Calculated properties

Q: What does r²SCAN give for Pb3Hg5Te8 (space group P3m1)?
A: The average volume per atom is 40 Å^3/atom.

Q: What does PET-OMat-S (machine-learned potential) give for Pt2SnHfS8 (space group C2/m)?
A: The average volume per atom is 22 Å^3/atom.

Task: estimate the r²SCAN result for Sn4CaSe5 (space group R-3m).
Answer: average volume per atom 27 Å^3/atom

Task: estimate the r2SCAN+D3(BJ) result for Pt2Se3 (space group R-3m) ((0001) plane strained biaxially by -2%).
Answer: average volume per atom 20 Å^3/atom